First-principles data

With DFT (PBEsol), we obtain for a substitutional Sb atom (Sb_C) in diamond (C) (neutral, 1 unpaired electron) (remark: rough, as its electronic state depends on the k-points) a nearest-neighbor Sb–C distance (4 C atoms) of 1.89 Å.

With r2SCAN meta-GGA, we obtain for a Sb atom occupying a Si lattice site (Sb_Si) in 3C-SiC (space group F-43m) (charge +1) a nearest-neighbor Sb–C distance (4 C atoms) of 2.06 Å and a Sb–C bond-stretching stiffness for each of the 4 C atoms closest to Sb of 13.4 eV/Å².